Simulation summary

transition-state theory on HSE06-D3(BJ)//r2SCAN+rVV10 run on non-crystalline Si3N4 with 4.3 surface NH2 and 4.3 surface NH per square nanometer, HfCl4 adsorbed on a full inhibitor layer of butanoic acid (bound by nPrCOOH + NH2* → C4H7O2* + NH3; 4.3 per nm²), less one molecule per cell,, surface cell area 1.16 nm², p = 10 Pa (remark: not checked against measurements; one patch of a glass that a learned potential made; the slab has a lower form; with estimated vibrations) finished: log10 θ_mol,eq (fractional, non-reactive) at 250 °C = 0.0